DFT results

We ran DFT (r2SCAN) on the (11-20) facet of O6 Pb2 Ru1 Ta1 (space group R-3, rhombohedral) (5.6 Å film) and found that its ⟨dNN⟩ is 1.991 angstrom, its film thickness measured between the outermost atomic centers is 4.945 angstrom and its shortest interatomic distance is 1.763 angstrom.
We ran hybrid DFT (HSE06) on the (101) surface of Mg2La3Ag (space group P4/mmm) (11.0 Å film) and found that its average DOS within approximately ±0.2 eV of the Fermi level is 0.790 states/eV per atom.
We ran HSEsol on the (001) facet of S2 Te2 Y3 (space group C2/m, monoclinic) (14.4 Å film) and found that its average DOS within approximately ±0.2 eV of the Fermi level is 0.226 states/eV per atom.
When the (110) facet of Ag1 La2 Mg4 Pt1 (space group Amm2, orthorhombic) (9.7 Å film) is calculated with DFT (PBEsol), the average DOS within approximately ±0.2 eV of the Fermi level is 0.773 states/eV per atom.
We ran DFT (PBEsol) on Zr at the Nb position (Zr(Nb)) in Mo6 Nb1 V1 (space group Amm2, orthorhombic) (1 in 4) and found that its average DOS within approximately ±0.4 eV of the Fermi level is 0.549 states/eV per atom.
We ran hybrid DFT (HSE06) on Sn at the In position (Sn(In)) (site 1 of 2) in ordered Hf0.5Ti0.5NiCuIn (space group P-4m2, tetragonal) (1 in 8) and found that its energy of substitution is -0.40 eV.
We ran vdW-DF2 on Mg4 O3 Se1 (space group Pm-3m, cubic) and found that its onset of the high-absorption region (α ≥ 10/μm) is 4.233 eV, its reflectance at 589 nm is 12.90 %, its refractive index n (λ = 589 nm) is 2.121, its Im(ñ) at 589 nm is 0.000, its refractive index n (λ = 193 nm) is 2.303 and its Im(ñ) at 193 nm is 1.158.
When Al7 Cu2 Rh2 (space group C2/m, monoclinic) is calculated with DFT (r2SCAN), the average DOS within approximately ±0.4 eV of the Fermi level is 0.253 states/eV per atom.